Crystal, Symmetry, System, Functional, Remark, Result
Cu3Rh, I4/mmm, "substitutional silver on the copper site (Ag_Cu) (site 1 of 2), site fraction 1/24", r2SCAN meta-GGA, -, a 3.732 Å; c-axis lattice parameter 7.080 Å; average distance from the dopant site to its 12 nearest neighbors 2.647 Å; lattice volume change on a per-atom basis 1.484 %
MoTaW2 (010), Imm2, 11.2 Å thick, HSE06 hybrid DFT, -, computed E_g 0.00 eV
Ti4Al5, I4/mmm, "(110) surface, 6.1 Å film", HISS, -, E_vac − E_F 4.38 eV
CrGaRuV (110), F-43m, 4.2 Å thick, PBEsol+SOC, doubtful, surface formation energy 2.28 J/m^2
Ag3IrY4 (110), P4/mmm, 7.4 Å thick, DFT (PBEsol), -, E_vac − E_F 3.36 eV
AgMg2Y3 (110), P4/mmm, 5.2 Å thick, BLYP, doubtful, electronic DOS in a window of about ±0.2 eV centered on the Fermi energy 1.352 states/eV per atom
CsI6Rb2Y, R3, "substitutional bromine on the iodine site (Br_I) (site 1 of 2), site fraction 1/18", PET-OMat-S (machine-learned potential), -, substitutional energy -0.65 eV
CaO6Sr2Tc, I4/m, -, HSE12s+SOC, -, computed E_g 0.00 eV